Simulation summary

crystal	method	transmission coefficient κ (Eckart tunneling, highest TS, 100 °C)	transmission coefficient κ (Eckart tunneling, highest TS, 200 °C)	transmission coefficient κ (Eckart tunneling, highest TS, 300 °C)	transmission coefficient κ (Eckart tunneling, highest TS, 400 °C)
gas-phase ligand exchange Ti(N(CH₃)₂)4 + SiH(CH₃)₃ → TiH(N(CH₃)₂)3 + Si(CH₃)₃(N(CH₃)₂)	ωB97M-V//ωB97X-D3(BJ)	1	1	1	1
the gas-phase ligand exchange WO(CH3)3F + Al(CH3)3 → WO(CH3)4 + Al(CH3)2F	ωB97M-V//ωB97X-D3(BJ)	1	1	1	1
protolysis reaction HfCl₄(g) + CH₃C(O)OH(g) → Hf(CH₃C(O)O)Cl₃(g) + HCl(g)	ωB97M-V//ωB97X-D3(BJ)	1	1	1	1
reaction of MoBr₄ with SiH₂Cl₂ to form Mo(SiHCl₂)Br₃ and HBr in the gas phase	ωB97M-V//ωB97X-D3(BJ) (ωB97X-V for some structures)	1.3	1.2	1.1	1.1